| Crystal | Space group | Theory | Result | lab value |
|---|---|---|---|---|
| BaRu2O7 | C2 | DFT (r2SCAN) | largest atomic moment 0.60 μB; magnetisation 0.00 T; lead of parallel spins over the best other order -18.2 meV per magnetic atom | - |
| KCrSe2 | Fd-3m | DFT (r2SCAN) | computed band gap 0.9 eV | - |
| LaCoSiH | P4/nmm | DFT (r2SCAN) | shear modulus 62 GPa; Young's modulus 153 GPa | - |
| Ra2GaNbO6 | Fm-3m | r2SCANh | volume 14 Å³ per atom | - |
| Cs2S | Fm-3m | DFT (PBE) | energy of formation -1.0 eV per atom | Cs2S (Pnma): formation enthalpy = -359.8 kJ/mol (single crystal, 298 K) |
| Mg7Bi4Te | R-3m | r2SCAN+rVV10 | energy of formation -0.4 eV per atom | - |
| wurtzite ZnS | P63mc | DFT (PBE) | energy of formation -0.8 eV per atom | ZnS (sphalerite, F-43m): formation enthalpy = -202.9 kJ/mol (298 K) |
| NaCuMn2F8 | P-1 | DFT (r2SCAN) | computed band gap 0.3 eV | - |